{"compound": "(2×1)-reconstructed Si0.5Ge0.5(100) with each dimer atom capped by a single Cl", "system": "intact adsorbed aniline, coverage 0.82 per nm²", "method": "r²SCAN on r²SCAN+rVV10 geometries", "remark": "one random arrangement of the alloy", "shift of the vacuum level by the adsorbate (relative to the adsorbate-free surface) [eV]": -0.92}
{"compound": "(101) surface of α-cristobalite SiO2 with a single-silanol density of 4.9 nm⁻²", "system": "intact adsorbed PO(OMe)3, coverage 0.61 per nm²", "method": "r²SCAN on r²SCAN+rVV10 geometries", "shift of the vacuum level by the adsorbate (relative to the adsorbate-free surface) [eV]": -0.54}
{"compound": "Si(100)-(2×1):H with H–Si–Si–H dimers", "system": "adsorbed product of the step Si-H* + SbCl3 → Si-SbCl2* + HCl, coverage 0.85 per nm²", "method": "r²SCAN on r²SCAN+rVV10 geometries", "remark": "the product may have lower forms", "shift of the vacuum level by the adsorbate (relative to the adsorbate-free surface) [eV]": -0.03}
{"compound": "hydroxylated α-Al2O3(0001), with 5.1 terminal OH and 5.1 bridging OH per nm²", "system": "intact adsorbed acetylacetone (enol), coverage 0.73 per nm²", "method": "r²SCAN on r²SCAN+rVV10 geometries", "remark": "a bond of the surface opens", "shift of the vacuum level by the adsorbate (relative to the adsorbate-free surface) [eV]": -1.50}
{"compound": "bare anatase TiO2(101)", "system": "intact adsorbed TiCl4, coverage 0.86 per nm²", "method": "r²SCAN on r²SCAN+rVV10 geometries", "shift of the vacuum level by the adsorbate (relative to the adsorbate-free surface) [eV]": 0.77}
{"compound": "bare monoclinic HfO2(-111)", "system": "intact adsorbed Zr(NMe2)4, coverage 0.76 per nm²", "method": "r²SCAN on r²SCAN+rVV10 geometries", "shift of the vacuum level by the adsorbate (relative to the adsorbate-free surface) [eV]": -0.64}
{"compound": "bare (10-10) facet of hexagonal wurtzite ZnO", "system": "adsorbed product of the step SiCl3* → SiCl2* + Cl* (earlier: Si2Cl6 dissociates at its bond to SiCl3; SiCl3 = trichlorosilyl), coverage 0.75 per nm²", "method": "r²SCAN on r²SCAN+rVV10 geometries", "remark": "the product may have lower forms", "shift of the vacuum level by the adsorbate (relative to the adsorbate-free surface) [eV]": 0.53}
{"compound": "clean In0.5Ga0.5As(110) surface", "system": "reacted SiH2I2 (split into H2ISi (on As) and I (on In)), coverage 0.69 per nm²", "method": "r²SCAN on r²SCAN+rVV10 geometries", "remark": "the alloy is an ordered stand-in; other products may be lower", "shift of the vacuum level by the adsorbate (relative to the adsorbate-free surface) [eV]": 0.15}
{"compound": "β-Si3N4(0001) surface with 6.0 NH2 and 6.0 NH groups per nm²", "system": "intact adsorbed HfCp2Cl2, coverage 0.67 per nm²", "method": "r²SCAN on r²SCAN+rVV10 geometries", "shift of the vacuum level by the adsorbate (relative to the adsorbate-free surface) [eV]": 0.58}
{"compound": "AlN(0001), with three F for every four top Al atoms", "system": "reacted CF2 (split into C (on Al and N) and 2 × F (on Al)), coverage 1.00 per nm²", "method": "r²SCAN on r²SCAN+rVV10 geometries", "remark": "the slab has an unscreened polarization field; other products may be lower", "shift of the vacuum level by the adsorbate (relative to the adsorbate-free surface) [eV]": 0.21}
{"compound": "hydroxylated rutile SnO2(110) with surface densities of 4.7 terminal and 4.7 bridging OH per nm²", "system": "adsorbed product of the step O-ZnEt* + H2O → O-Zn(OH)* + C2H6 (earlier: ZnEt2 binds at O-H and loses Et as C2H6), coverage 0.78 per nm²", "method": "r²SCAN on r²SCAN+rVV10 geometries", "remark": "the product may have lower forms", "shift of the vacuum level by the adsorbate (relative to the adsorbate-free surface) [eV]": 0.14}
{"compound": "bare Cu2O(111)", "system": "reacted SiCl4 (split into Cl3Si (on Cu and O) and Cl (on Cu)), coverage 0.81 per nm²", "method": "r²SCAN on r²SCAN+rVV10 geometries", "remark": "another termination may be more stable; the surface is metastable, as it has a lower form; includes a rearrangement of the slab; other products may be lower", "shift of the vacuum level by the adsorbate (relative to the adsorbate-free surface) [eV]": -0.08}
{"compound": "bare bixbyite In2O3(111)", "system": "reacted Cl2 (split into Cl (on O) and Cl (on In)), coverage 0.56 per nm²", "method": "r²SCAN on r²SCAN+rVV10 geometries", "remark": "other products may be lower", "shift of the vacuum level by the adsorbate (relative to the adsorbate-free surface) [eV]": 0.16}
{"compound": "clean GaAs(110) surface", "system": "intact adsorbed NH3, coverage 0.74 per nm²", "method": "r²SCAN on r²SCAN+rVV10 geometries", "shift of the vacuum level by the adsorbate (relative to the adsorbate-free surface) [eV]": -0.52}
{"compound": "(010) β-Ga2O3 hydroxylated to 5.8 bridging and 5.8 terminal OH/nm²", "system": "adsorbed product of the step OH* + HCOOH → O2CH* + H2O, coverage 0.73 per nm²", "method": "r²SCAN on r²SCAN+rVV10 geometries", "remark": "the product may have lower forms", "shift of the vacuum level by the adsorbate (relative to the adsorbate-free surface) [eV]": -0.03}
{"compound": "(0001)-oriented hexagonal La2O3 with a hydroxylated surface carrying 10.0 OH sites per nm²", "system": "adsorbed product of the step O-AlEt2* + H2O → O-AlEt(OH)* + C2H6 (earlier: AlEt3 monomer binds at O-H and loses Et as C2H6), coverage 0.83 per nm²", "method": "r²SCAN on r²SCAN+rVV10 geometries", "remark": "one of several forms of this termination; the surface is metastable, as it has a lower form; the product may have lower forms", "shift of the vacuum level by the adsorbate (relative to the adsorbate-free surface) [eV]": 0.31}
{"compound": "hydroxylated monoclinic ZrO2(001), with 7.5 bridging OH per nm²", "system": "reacted acetylacetone (enol) (split into C5H7O2 (on Zr) and H (on O)), coverage 0.93 per nm²", "method": "r²SCAN on r²SCAN+rVV10 geometries", "remark": "other products may be lower", "shift of the vacuum level by the adsorbate (relative to the adsorbate-free surface) [eV]": -0.51}